Ba2AgP (R3m, No. 160) by r²SCAN+rVV10 → mean Bader atomic volume of barium 31.2 Å³, mean Bader atomic volume of silver 46.4 Å³, mean Bader atomic volume of phosphorus 41.4 Å³
RaCdGe (P63/mmc, No. 194) by r²SCAN → atomic volume 32.6 Å3/atom